Computed values

| Crystal | Symmetry | Functional | Result |
|---|---|---|---|
| CsNaMgTe2 | C2/m | r2SCAN+rVV10 | n-type DOS effective mass 0.27 mₑ; 300 K effective density of conduction-band states N_C 3.5e+18 per cm³; ΔE to next CB 0.87 eV; hole effective mass m_p* 1.6 mₑ; DOS effective mass m*_DOS (holes) 3.4 mₑ; hole effective density of states (Nv) at 300 K 1.6e+20 per cm³ |
| HgNiPuO6 | C2/c | r2SCAN+U | n-type DOS effective mass 9.6 mₑ; 300 K effective density of conduction-band states N_C 7.4e+20 per cm³; energy offset of the next same-spin conduction band 0.00 eV; hole effective mass m_p* 4.5 mₑ; DOS effective mass m*_DOS (holes) 6.9 mₑ; hole effective density of states (Nv) at 300 K 4.5e+20 per cm³ |
| Ba3SrCl4F4 | P4mm | r2SCAN meta-GGA | n-type DOS effective mass 0.68 mₑ; 300 K effective density of conduction-band states N_C 1.4e+19 per cm³; ΔE to next CB 0.28 eV; hole effective mass m_p* 6.9 mₑ; DOS effective mass m*_DOS (holes) 10 mₑ; hole effective density of states (Nv) at 300 K 8.5e+20 per cm³ |
| TaNb(PO4)3 | R3c | r2SCAN meta-GGA | n-type DOS effective mass 5.6 mₑ; 300 K effective density of conduction-band states N_C 3.3e+20 per cm³; energy offset of the next same-spin conduction band 0.00 eV; absolute energy difference between the majority- and minority-spin conduction band edges 0.24 eV; hole effective mass m_p* 4.5 mₑ; DOS effective mass m*_DOS (holes) 2.5 mₑ |
| SnGe2As4 | P-42m | r2SCAN+rVV10 | n-type DOS effective mass 0.23 mₑ; 300 K effective density of conduction-band states N_C 2.7e+18 per cm³; ΔE to next CB 0.33 eV; hole effective mass m_p* 0.35 mₑ; DOS effective mass m*_DOS (holes) 1.3 mₑ; hole effective density of states (Nv) at 300 K 3.5e+19 per cm³ |
| BaCuP2O7 | P-1 | r2SCAN meta-GGA | n-type DOS effective mass 15 mₑ; 300 K effective density of conduction-band states N_C 1.4e+21 per cm³; energy offset of the next same-spin conduction band 0.00 eV; DOS effective mass m*_DOS (holes) 23 mₑ; hole effective density of states (Nv) at 300 K 2.7e+21 per cm³; spacing between the uppermost valence band and the next one of like spin 0.02 eV |
| C32H40N2S2 | P-1 | r2SCAN+rVV10 | n-type DOS effective mass 3.0 mₑ; 300 K effective density of conduction-band states N_C 1.3e+20 per cm³; ΔE to next CB 0.79 eV; hole effective mass m_p* 1.8 mₑ; DOS effective mass m*_DOS (holes) 5.2 mₑ; hole effective density of states (Nv) at 300 K 3e+20 per cm³ |
| NaInAs | C2/m | r2SCAN+rVV10 | n-type DOS effective mass 0.34 mₑ; 300 K effective density of conduction-band states N_C 4.9e+18 per cm³; ΔE to next CB 0.48 eV; hole effective mass m_p* 0.50 mₑ; DOS effective mass m*_DOS (holes) 1.3 mₑ; hole effective density of states (Nv) at 300 K 3.6e+19 per cm³ |
| Mn2Ga4O9 | C2/c | r2SCAN+U | n-type DOS effective mass 8.2 mₑ; 300 K effective density of conduction-band states N_C 5.9e+20 per cm³; energy offset of the next same-spin conduction band 0.00 eV; hole effective mass m_p* 7.7 mₑ; DOS effective mass m*_DOS (holes) 8.3 mₑ; hole effective density of states (Nv) at 300 K 6e+20 per cm³ |
| FeZrTe | F-43m | r2SCAN meta-GGA | n-type DOS effective mass 5.7 mₑ; 300 K effective density of conduction-band states N_C 3.4e+20 per cm³; ΔE to next CB 0.09 eV; hole effective mass m_p* 1.1 mₑ; DOS effective mass m*_DOS (holes) 4.1 mₑ; hole effective density of states (Nv) at 300 K 2.1e+20 per cm³ |
| RbWSbO6 | Ima2 | r2SCAN meta-GGA | n-type DOS effective mass 1.9 mₑ; 300 K effective density of conduction-band states N_C 6.6e+19 per cm³; ΔE to next CB 0.60 eV; hole effective mass m_p* 3.7 mₑ; DOS effective mass m*_DOS (holes) 5.8 mₑ; hole effective density of states (Nv) at 300 K 3.5e+20 per cm³ |
| MgTi8O16 | P1 | r2SCAN+U | n-type DOS effective mass 5.6 mₑ; 300 K effective density of conduction-band states N_C 3.3e+20 per cm³; energy offset of the next same-spin conduction band 0.02 eV; absolute energy difference between the majority- and minority-spin conduction band edges 0.08 eV; hole effective mass m_p* 5.9 mₑ; DOS effective mass m*_DOS (holes) 3.5 mₑ |
| K2Tl2Se2S | C2/m | r2SCAN+rVV10 | n-type DOS effective mass 0.57 mₑ; 300 K effective density of conduction-band states N_C 1.1e+19 per cm³; ΔE to next CB 1.72 eV; hole effective mass m_p* 0.46 mₑ; DOS effective mass m*_DOS (holes) 1.8 mₑ; hole effective density of states (Nv) at 300 K 6.3e+19 per cm³ |
| Na2Ni(SeO4)2 | P-1 | r2SCAN+U | n-type DOS effective mass 0.47 mₑ; 300 K effective density of conduction-band states N_C 8.1e+18 per cm³; energy offset of the next same-spin conduction band 0.34 eV; absolute energy difference between the majority- and minority-spin conduction band edges 0.04 eV; hole effective mass m_p* 8.4 mₑ; DOS effective mass m*_DOS (holes) 8.9 mₑ |
| PrNdO2Br2 | P4mm | r2SCAN+rVV10 | n-type DOS effective mass 0.52 mₑ; 300 K effective density of conduction-band states N_C 9.4e+18 per cm³; ΔE to next CB 0.10 eV; hole effective mass m_p* 1.5 mₑ; DOS effective mass m*_DOS (holes) 2.9 mₑ; hole effective density of states (Nv) at 300 K 1.3e+20 per cm³ |
| Ra(OH)Br·2H2O | P4/nmm | r2SCAN+rVV10 | n-type DOS effective mass 0.36 mₑ; 300 K effective density of conduction-band states N_C 5.3e+18 per cm³; ΔE to next CB 0.12 eV; hole effective mass m_p* 6.5 mₑ; DOS effective mass m*_DOS (holes) 9.4 mₑ; hole effective density of states (Nv) at 300 K 7.3e+20 per cm³ |
| K3Sc2CrSe6 | C2/m | r2SCAN+rVV10 | n-type DOS effective mass 4.7 mₑ; 300 K effective density of conduction-band states N_C 2.5e+20 per cm³; energy offset of the next same-spin conduction band 0.00 eV; absolute energy difference between the majority- and minority-spin conduction band edges 0.23 eV; hole effective mass m_p* 0.74 mₑ; DOS effective mass m*_DOS (holes) 1.0 mₑ |
| Ba5InSe6 | C2/m | r2SCAN+rVV10 | n-type DOS effective mass 4.4 mₑ; 300 K effective density of conduction-band states N_C 2.3e+20 per cm³; energy offset of the next same-spin conduction band 1.02 eV; hole effective mass m_p* 9.5 mₑ; DOS effective mass m*_DOS (holes) 11 mₑ; hole effective density of states (Nv) at 300 K 9.3e+20 per cm³ |
| MoPO4 | Cmcm | r2SCAN+U | n-type DOS effective mass 1.4 mₑ; 300 K effective density of conduction-band states N_C 4.1e+19 per cm³; energy offset of the next same-spin conduction band 0.00 eV; hole effective mass m_p* 4.6 mₑ; DOS effective mass m*_DOS (holes) 5.3 mₑ; hole effective density of states (Nv) at 300 K 3.1e+20 per cm³ |
| ZnSe2O5 | C2/c | r2SCAN meta-GGA | n-type DOS effective mass 1.8 mₑ; 300 K effective density of conduction-band states N_C 5.9e+19 per cm³; ΔE to next CB 0.58 eV; hole effective mass m_p* 2.3 mₑ; DOS effective mass m*_DOS (holes) 3.8 mₑ; hole effective density of states (Nv) at 300 K 1.9e+20 per cm³ |
| Mg2MnO4 | Cmmm | r2SCAN+U | n-type DOS effective mass 3.5 mₑ; 300 K effective density of conduction-band states N_C 1.7e+20 per cm³; energy offset of the next same-spin conduction band 0.53 eV; hole effective mass m_p* 4.8 mₑ; DOS effective mass m*_DOS (holes) 10 mₑ; hole effective density of states (Nv) at 300 K 8e+20 per cm³ |
| RbFeScF6 | C2 | r2SCAN+U | n-type DOS effective mass 14 mₑ; 300 K effective density of conduction-band states N_C 1.3e+21 per cm³; energy offset of the next same-spin conduction band 0.12 eV; absolute energy difference between the majority- and minority-spin conduction band edges 0.06 eV; DOS effective mass m*_DOS (holes) 34 mₑ; hole effective density of states (Nv) at 300 K 4.9e+21 per cm³ |
| AuPaBr6 | P-1 | r2SCAN+rVV10 | n-type DOS effective mass 19 mₑ; 300 K effective density of conduction-band states N_C 2.1e+21 per cm³; ΔE to next CB 0.17 eV; hole effective mass m_p* 2.2 mₑ; DOS effective mass m*_DOS (holes) 5.2 mₑ; hole effective density of states (Nv) at 300 K 3e+20 per cm³ |
| Tl2MnSnSe4 | I-42m | r2SCAN+rVV10 | n-type DOS effective mass 0.42 mₑ; 300 K effective density of conduction-band states N_C 6.8e+18 per cm³; energy offset of the next same-spin conduction band 0.83 eV; hole effective mass m_p* 0.61 mₑ; DOS effective mass m*_DOS (holes) 0.77 mₑ; hole effective density of states (Nv) at 300 K 1.7e+19 per cm³ |
| HgZnTe2 | P-4m2 | r2SCAN+rVV10 | n-type DOS effective mass 0.051 mₑ; 300 K effective density of conduction-band states N_C 2.9e+17 per cm³; ΔE to next CB 1.70 eV; hole effective mass m_p* 0.41 mₑ; DOS effective mass m*_DOS (holes) 0.84 mₑ; hole effective density of states (Nv) at 300 K 1.9e+19 per cm³ |
| Cs3Rb4KF8 | R-3m | r2SCAN meta-GGA | n-type DOS effective mass 0.46 mₑ; 300 K effective density of conduction-band states N_C 7.9e+18 per cm³; ΔE to next CB 0.40 eV; hole effective mass m_p* 3.5 mₑ; DOS effective mass m*_DOS (holes) 11 mₑ; hole effective density of states (Nv) at 300 K 9e+20 per cm³ |
| CuSb3(PO4)6 | R3 | r2SCAN meta-GGA | n-type DOS effective mass 19 mₑ; 300 K effective density of conduction-band states N_C 2.1e+21 per cm³; energy offset of the next same-spin conduction band 0.00 eV; absolute energy difference between the majority- and minority-spin conduction band edges 2.08 eV; hole effective mass m_p* 20 mₑ; DOS effective mass m*_DOS (holes) 12 mₑ |
| Ca3CoO6 | C2 | r2SCAN+U | n-type DOS effective mass 7.5 mₑ; 300 K effective density of conduction-band states N_C 5.2e+20 per cm³; energy offset of the next same-spin conduction band 0.00 eV; absolute energy difference between the majority- and minority-spin conduction band edges 0.80 eV; hole effective mass m_p* 12 mₑ; DOS effective mass m*_DOS (holes) 6.4 mₑ |
| CsScCrCl6 | C2 | r2SCAN+U+rVV10 | n-type DOS effective mass 9.0 mₑ; 300 K effective density of conduction-band states N_C 6.8e+20 per cm³; energy offset of the next same-spin conduction band 0.41 eV; absolute energy difference between the majority- and minority-spin conduction band edges 0.48 eV; DOS effective mass m*_DOS (holes) 13 mₑ; hole effective density of states (Nv) at 300 K 1.1e+21 per cm³ |
| Li2MgNpS4 | P2/m | r2SCAN meta-GGA | n-type DOS effective mass 17 mₑ; 300 K effective density of conduction-band states N_C 1.8e+21 per cm³; energy offset of the next same-spin conduction band 0.00 eV; hole effective mass m_p* 2.5 mₑ; DOS effective mass m*_DOS (holes) 4.2 mₑ; hole effective density of states (Nv) at 300 K 2.1e+20 per cm³ |
| NaHoCdCl6 | P-31c | r2SCAN+rVV10 | n-type DOS effective mass 0.74 mₑ; 300 K effective density of conduction-band states N_C 1.6e+19 per cm³; ΔE to next CB 0.06 eV; hole effective mass m_p* 7.9 mₑ; DOS effective mass m*_DOS (holes) 16 mₑ; hole effective density of states (Nv) at 300 K 1.6e+21 per cm³ |
| rhombohedral YOF | R-3m | r2SCAN meta-GGA | n-type DOS effective mass 5.3 mₑ; 300 K effective density of conduction-band states N_C 3e+20 per cm³; ΔE to next CB 1.51 eV; hole effective mass m_p* 2.9 mₑ; DOS effective mass m*_DOS (holes) 8.7 mₑ; hole effective density of states (Nv) at 300 K 6.4e+20 per cm³ |